First-principles data

Ag2Au6Sn [Immm] by PET-OMAD-S (machine-learned potential) → formation energy 0.0 eV per atom